Calculations on triclinic ordered Sb2Se1.5Te1.5 in P-1, No. 2 with PET-OMAD-S (machine-learned potential) yield a bulk elastic modulus of 32 GPa. With HSE06@PBE, we obtain for the (100) surface plane of α-cristobalite-like CO2 (t_film = 8.1 Å) an E_vac − E_CBM of 2.73 eV.